{"compound": "TiN(111), with a full layer of F in the places of the next N", "system": "reaction F* + HfCp(NMe2)3 → NMe2* + Hf(C5H5)F(NMe2)2 (HfCp(NMe2)3 = (cyclopentadienyl)tris(dimethylamido)hafnium), 0.93 nm² cell", "method": "RPBE//r²SCAN+rVV10", "remark": "r2SCAN+rVV10 missed its lab check on barriers; a lower path may exist; a structure isn't fully relaxed; crowded by its periodic images", "energy barrier with respect to the adsorbed state [eV]": 3.91, "TS energy relative to separated reactants [eV]": 4.43}
{"compound": "amorphous SiO2 with 4.1 OH/nm²", "system": "reaction O-H* + Mn(iPr-amd)2 → O-Mn(iPr-amd)* + HiPr-amd (Mn(iPr-amd)2 = bis(N,N'-diisopropylacetamidinato)manganese) at a full inhibitor layer of (dimethylamino)trimethylsilane (bound by SiMe3(NMe2) + H* → SiC3H9* + C2H7N; 2.8 per nm²), less one molecule per cell,, surface cell area 1.45 nm²", "method": "ωB97M-V//r²SCAN+rVV10", "remark": "not checked against measurements; crowded by its periodic images; one patch of a glass that a learned potential made; the slab has a lower form", "energy barrier with respect to the adsorbed state [eV]": 0.49}
{"compound": "clean Ru(0001) surface", "system": "reaction C7H18NSi* → CH2* + C6H16NSi* at a full inhibitor layer of (diethylamino)trimethylsilane (bound by SiMe3(NEt2) → SiC7H18N* + ½ H2; 1.9 per nm²), surface cell area 1.57 nm²", "method": "RPBE//r²SCAN+rVV10", "remark": "r2SCAN+rVV10 missed its lab check on layers' densities and losses", "ΔE‡ [eV]": 0.56}
{"compound": "W native oxide, modeled as a-WO3 with 4.1 OH/nm²", "system": "reaction O-H* + Mo(MeCp)(CO)2(NO) → O-Mo(CO)2(NO)* + MeCpH (Mo(MeCp)(CO)2(NO) = dicarbonyl(methylcyclopentadienyl)(nitrosyl)molybdenum), surface cell area 1.46 nm²", "method": "optB88-vdW//r²SCAN+rVV10", "remark": "r2SCAN+rVV10 missed its lab check on barriers; a lower path may exist; one patch of a glass that a learned potential made", "energy barrier with respect to the adsorbed state [eV]": 0.86, "TS energy relative to separated reactants [eV]": -0.14}